Calculated properties

Zn3AsBr3 [Pm, no. 6] by AM05 (remark: doubtful) → mean electronic relative permittivity 5.253, long-wavelength refractive index (mean over directions) 2.292
Ba4BiP3O10 [P1, no. 1] by r²SCAN (remark: doubtful: this method may have relaxed the cell to another structure than the given one) → mean electronic relative permittivity 3.760
GeHf2C3 [P3m1, no. 156] by r²SCAN (remark: doubtful) → mean electronic relative permittivity 11.42, long-wavelength refractive index (mean over directions) 3.380
BaO3 [Aea2, no. 41], 2.5 GPa by r²SCAN+D3(BJ) → mean electronic relative permittivity 3.072, long-wavelength refractive index (mean over directions) 1.753
InHOS [P21/m, no. 11] by HLE16 → mean electronic relative permittivity 3.802, long-wavelength refractive index (mean over directions) 1.950
Li2ThSnSe4 [P2/m, no. 10], -3% isotropic strain within the (001) plane by GGA-PBEsol (remark: doubtful) → mean electronic relative permittivity 9.978, long-wavelength refractive index (mean over directions) 3.159
Ba2SrO3 [Cmcm, no. 63], 6 GPa by LDA → mean electronic relative permittivity 4.571, long-wavelength refractive index (mean over directions) 2.138
CaZrF6 [Cmme, no. 67] by GGA-PBEsol → mean electronic relative permittivity 2.573, long-wavelength refractive index (mean over directions) 1.604